| Compound | Case | Functional | Remark | Result |
|---|---|---|---|---|
| bare a-Al2O3 | reaction Ru(dmbd)(CO)3 → Ru(dmbd)(CO)2* + CO (Ru(dmbd)(CO)3 = tricarbonyl(2,3-dimethylbutadiene)ruthenium), in-plane cell area 1.11 nm², pressure of the gas 10 Pa | transition-state theory on optB88-vdW//r²SCAN+rVV10 | not checked against measurements; one patch of a glass that a learned potential made | −k_B d ln k_des/d(1/T) of the gaseous product at 250 °C 0.31 eV; log10[k_des(product) (s⁻¹)] at 250 °C 12.6 |
| amorphous TiO2 with an OH density of 4.1 nm⁻² and an adsorbed O-Ru(cymene)(chd·H)* left by O-H* + Ru(cymene)(chd) | H2 adsorbed, 1.46 nm² surface unit cell | transition-state theory on r²SCAN+rVV10 | not checked against measurements; one patch of a glass that a learned potential made | log10[k_des,mol (s⁻¹)] at 350 °C 13.0; log10[k_des,mol (s⁻¹)] at 450 °C 13.0 |
| amorphous HfO2 film surface with an areal OH density of 6.7/nm² | reaction [C6H5N]H* + Hf(NEtMe)4 → [C6H5N]Hf(NEtMe)3* + HNEtMe (Hf(NEtMe)4 = tetrakis(ethylmethylamido)hafnium) at a full inhibitor layer of aniline (bound by aniline + OH* → C6H6N* + H2O; 4.2 per nm²), less one molecule per cell,, in-plane cell area 1.19 nm², pressure of the gas 10 Pa | transition-state theory on rev-vdW-DF2//r²SCAN+rVV10 | not checked against measurements; crowded by its periodic images; one patch of a glass that a learned potential made; with estimated vibrations | log10 of the site-normalised net rate (s⁻¹) at 150 °C, parallel reactions not considered -7.8; log10 of the site-normalised net rate (s⁻¹) at 250 °C, parallel reactions not considered -7.0; log10 of the site-normalised net rate (s⁻¹) at 350 °C, parallel reactions not considered -6.4 |
| bare (100) face of TiN | reaction [C3H7O]* + Ru(tmm)(CO)3 → [C3H7O]Ru(tmm)(CO)2* + CO (Ru(tmm)(CO)3 = tricarbonyl(trimethylenemethane)ruthenium) at a full inhibitor layer of isopropanol (bound by iPrOH → C3H7O* + ½ H2; 5.0 per nm²), in-plane cell area 1.78 nm², pressure of the gas 10 Pa | transition-state theory on r²SCAN+rVV10 | not checked against measurements; from a constrained structure, not a true saddle; with estimated vibrations | log10 of the frequency factor for reaction of the adsorbed molecule in s⁻¹ at 250 °C 11.3; lg(k/s⁻¹) for the reaction starting from the adsorbed state, 250 °C -47.1 |
| Ru (0001), bare | reaction HfCp2Me2 → C12H15Hf* + H* (by C-H scission; HfCp2Me2 = bis(cyclopentadienyl)dimethylhafnium) at a full inhibitor layer of trimethoxy(propyl)silane (bound by Si(nPr)(OMe)3 → SiC6H15O3* + ½ H2; 1.9 per nm²), in-plane cell area 1.57 nm², pressure of the gas 10 Pa | transition-state theory on rev-vdW-DF2//r²SCAN+rVV10 | not checked against measurements; an unconfirmed saddle; the inhibitors move aside, over an unknown barrier; with estimated vibrations | Arrhenius activation energy for reaction from the adsorbed state (250 °C) 1.15 eV; lg(k/s⁻¹) for the reaction starting from the adsorbed state, 250 °C -0.5; log10 of the reverse rate constant in s⁻¹ at 250 °C 4.7; base-10 logarithm of the reactive sticking coefficient, 250 °C -13.9 |
| model native oxide of Mo: a-MoO3, 4.1 OH nm⁻² | H2 adsorbed on a full inhibitor layer of acetic acid (bound by AcOH + OH* → C2H3O2* + H2O; 4.1 per nm²), 1.46 nm² surface unit cell | transition-state theory on ωB97M-V//r²SCAN+rVV10 | r2SCAN+rVV10 missed its lab check on layers' densities and losses; one patch of a glass that a learned potential made; the reference surface relaxed to a lower form | log10[k_des,mol (s⁻¹)] at 150 °C 12.9; log10[k_des,mol (s⁻¹)] at 250 °C 12.9; log10[k_des,mol (s⁻¹)] at 350 °C 12.8; log10[k_des,mol (s⁻¹)] at 450 °C 12.8 |
| bare Mo(110) | (tert-butylimido)tris(dimethylamido)tantalum adsorbed on a full inhibitor layer of (dimethylamino)trimethylsilane (bound by SiMe3(NMe2) → SiC5H14N* + ½ H2; 2.0 per nm²), less one molecule per cell,, 1.54 nm² cell | transition-state theory on optB88-vdW//r²SCAN+rVV10 | not checked against measurements; with estimated vibrations | k_B T² d ln k_des/dT for molecular desorption at 250 °C 2.56 eV; log10[k_des,mol (s⁻¹)] at 150 °C -7.3; log10[k_des,mol (s⁻¹)] at 250 °C -1.4; log10[k_des,mol (s⁻¹)] at 350 °C 2.5 |
| rutile SnO2(110) terminated by 4.7 terminal and 4.7 bridging OH groups per nm² | reaction Ru(tmm)(CO)3 → Ru(tmm)(CO)2* + CO (Ru(tmm)(CO)3 = tricarbonyl(trimethylenemethane)ruthenium), 1.29 nm² surface unit cell | r²SCAN+rVV10 | not checked against measurements; sensitive to the slab's thickness | reaction energy from the separated reactants to the adsorbed products 0.61 eV; reaction energy including product desorption, relative to the separated reactants 0.82 eV; energy required to desorb the gaseous product 0.21 eV |
| amorphous SiO2 with 4.1 OH per nm² | reaction O-H* + MoCl5 → O-MoCl4* + HCl at a full inhibitor layer of (dimethylamino)dimethyl(octyl)silane (bound by SiMe2(nOct)(NMe2) + H* → SiC10H23* + C2H7N; 2.8 per nm²), 1.45 nm² cell, gas at 10 Pa | transition-state theory on optB88-vdW//r²SCAN+rVV10 | not checked against measurements; a higher saddle may lie on the way; an unconfirmed saddle; one patch of a glass that a learned potential made; the slab has a lower form; with estimated vibrations | lg(k/s⁻¹) for the reaction starting from the adsorbed state, 400 °C -14.2 |
| Cu (111), bare | reaction Ru(EtCp)2 → Ru(EtCp)* + EtCp* (Ru(EtCp)2 = bis(ethylcyclopentadienyl)ruthenium) at a full inhibitor layer of butyltrihydroxysilane (bound by Si(nBu)(OH)3 → SiC4H11O3* + ½ H2; 5.4 per nm²), less one molecule per cell,, 1.48 nm² surface unit cell | optB88-vdW//r²SCAN+rVV10 | not checked against measurements; a surface atom is drawn up, over an unknown barrier; from a constrained structure, not a true saddle; the inhibitors move aside, over an unknown barrier; the reference layer relaxed to a lower form | apparent barrier (transition state vs. separated reactants) 2.92 eV; reaction barrier from the adsorbed state 3.69 eV |
| Cu2O(100) with 5.6 bridging OH per nm² (a model of copper's native oxide), carrying the product of O-H* + CoCp2 → O-Co(C5H5)* + CpH | H2 adsorbed, 1.43 nm² surface unit cell | rev-vdW-DF2//r²SCAN+rVV10 | not checked against measurements; a bond of the adsorbed molecule is much longer than in the gas; the precursor's own reaction is doubtful | E_ads of the molecule (negative = bound) -0.34 eV |
| Si(100)-(2×1), with one NH2 and one H on each dimer, and every NH2 on the same side of the row | reaction N-H* + MoCl5 → N-MoCl4* + HCl, 1.18 nm² cell, gas at 10 Pa | transition-state theory on r²SCAN+rVV10 | not checked against measurements; other bonds change too; the adsorbed by-product has given its proton to another atom | −k_B d ln k_des/d(1/T) of the gaseous product at 250 °C 0.86 eV; log10 of the prefactor of desorption of the gaseous product in s⁻¹ at 250 °C 16.4; log10[k_des(product) (s⁻¹)] at 250 °C 8.2 |